DFT results

pyrite-type zinc diselenide was studied in r2SCAN, where its V/N equals 20.9 A^3/atom.
Within r2SCAN+rVV10, BaCdSe2 (Pnma, orthorhombic) is found to have a V/N of 29.6 A^3/atom.
Within r2SCAN, RbTe2Y (P6_3/mmc, hexagonal) is found to have a V/N of 37.6 A^3/atom.
Within r2SCAN+U, CrMn3O16P4 (Pm, monoclinic) is found to have a V/N of 11.2 A^3/atom.
CrB-type LaGa (Cmcm) was studied in PBEsol, where its V/N equals 26.5 A^3/atom.
InPt2 (I4_1/amd, tetragonal) was studied in r2SCAN, where its V/N equals 16.7 A^3/atom.
Within r2SCAN, CaNi4Cu8 (I4/mmm) is found to have a V/N of 12.5 A^3/atom.
Within r2SCAN+rVV10, AlCo4Fe (C2/m, monoclinic) is found to have a V/N of 11.3 A^3/atom.
GdLiTe2 (R-3m, rhombohedral) was studied in r2SCAN, where its V/N equals 29.5 A^3/atom.
SrPtZn4 (P-6m2) was studied in r2SCAN, where its V/N equals 18.3 A^3/atom.
Bi4Te5S (R-3m) was studied in rev-vdW-DF2, where its V/N equals 33.3 A^3/atom.
Within r2SCAN, CaNaO6TaTi (P2_1, monoclinic) is found to have a V/N of 11.5 A^3/atom.